Compound & Space group & System & Method & Remark & Result \\
\hline
Bi2H2ClI3 & P3m1 & - & DD-PBE0 & - & theoretical smallest valence-to-conduction band gap at the same k-point 1.664 eV \\
tetragonal Ga2S2Te & I41md & biaxially strained by +1.5% in the (110) plane & PBEsol & without LO-TO splitting & highest Γ-point phonon frequency 370 cm^-1 \\
tetragonal MnCuZn6 & P4/mmm & biaxially strained by +1% in the (001) plane & HSE06 & doubtful & E(ε) − E(0) 0.896 meV/atom \\
tetragonal TiNb2Al & P42/mmc & - & r2SCAN & - & atomic volume 17 A^3/atom \\
SnSiC & P-3m1 & - & rVV10 & - & theoretical VBM–CBM gap 0.0 eV \\
monoclinic Hf2ZrTi3N6 & C2/m & uniaxial strain ∥ [100]: +1.6%, transverse dimensions constant & r2SCAN & - & electronic density of states near the Fermi level (within about 0.4 eV) 0.394 states/eV per atom; E(ε) − E(0) 4.001 meV/atom; uniaxial tensile stress (negative in compression) 7.362 GPa \\
trigonal W4S3Se5 & P3m1 & biaxially strained by +1.2% in the (0001) plane & M08-SO & - & theoretical VBM–CBM gap 2.9 eV \\
GaIn3As4 & P2/m & - & r2SCAN & - & length of lattice vector a 6.693 angstrom; lattice constant b 3.911 angstrom; lattice constant c 6.805 angstrom; crystallographic density D_x 6.655 g/cm^3; average nearest-neighbor distance 2.759 angstrom; cell angle beta (conventional cell) 90.53 ° \\